DFT results

At the PBE level, AlYN₂ in R3̄m shows a bulk modulus B of 186 GPa. According to Stillinger-Weber (force field), HgZn₃S₂Se₂ in Pmm2 has a bulk modulus B of 76 GPa. As measured, Co (hcp, P63/mmc) has a bulk modulus of 191.4 GPa. At the MEAM (force field) level, Co in Fd3̄m shows a bulk modulus B of 181 GPa. According to PET-OMAD-S (machine-learned potential), SnMgC₂N₄ in C2/m has a bulk modulus B of 79 GPa. At the PBEsol level, ScInCu₂O₄ in P3̄m1 shows a bulk modulus B of 142 GPa. At the SevenNet-0 (machine-learned potential) level, AgCu3O2 in R-3m shows a bulk modulus B of 78 GPa. Measurements on Pd (Fm-3m) find a bulk modulus of 180 GPa (fcc). At the revPBE level, Pd in Fm-3m shows a bulk modulus B of 157 GPa. According to PET-OMat-S (machine-learned potential), Sn₄In₂CuAu in P3̄m1 has a bulk modulus B of 32 GPa.